First-principles data

BC8 Si by PBEsol → ΔE vs. the cubic diamond phase 120.1 meV atom⁻¹
rhombohedral C (R-3) by PBEsol+D3(BJ) (remark: doubtful: it includes the strain energy of another functional's geometry) → ΔE vs. the cubic diamond phase 814.0 meV atom⁻¹